Calculated properties

Formula; Space group; Case; Functional; Remark; Substitutional energy [eV]
4H-SiC; P63mc; Al substituting for Si (site 1 of 2), 1 in 16; revPBE+D3(BJ); doubtful: it includes the strain energy of another functional's geometry; 1.95
gallium selenide (GaSe); -; substitutional Br on the Se site in a sheet, 1/18 substitution; MACE-MPA-0 (machine-learned potential); -; 0.22
Ba5Si3; P4/ncc; Sr substituting for Ba (13-fold site), 1 in 20; vdW-DF-cx; doubtful: it includes the strain energy of another functional's geometry; -0.10
GaAlYLaO6; No. 146; substitutional Cd on the Al site, 1/4 substitution; DFT-r2SCAN; doubtful: it includes the strain energy of another functional's geometry; 8.54
aluminum arsenide (AlAs); No. 119; substitutional Se on the As site, -1% biaxial strain in the (001) plane, 1/27 doping; DFT-PBEsol; doubtful; 0.15
Ta2Hf2CN3; P-6m2; W substituting for Hf, 1 in 8; DFT-PBE; -; 3.39
intermetallic Nb6SnPb; No. 200; substitutional In on the Sn site, 1/4 substitution; DFT-PBE; doubtful: it includes the strain energy of another functional's geometry; 0.67
hafnium selenide (HfSe2); -; substitutional Bi on the Hf site in a sheet, 1/12 substitution; DFT-PBE; doubtful: it includes the strain energy of another functional's geometry; 3.64
tin copper oxide (SnCuO2); No. 99; substitutional Cd on the Cu site, 1/8 substitution; DFT-r2SCAN; doubtful: it includes the strain energy of another functional's geometry; -1.31
Al2GaBNP3; Amm2; O substituting for N, 1 in 4; DFT-PBE; doubtful: it includes the strain energy of another functional's geometry; -1.87
rock-salt ScN; -; substitutional C on the N site, 1/16 substitution; MACE-MPA-0 (machine-learned potential); -; 3.55
costibite CoSbS; No. 31; substitutional Fe on the Co site, 1/8 substitution; PET-OMat-S (machine-learned potential); -; 0.24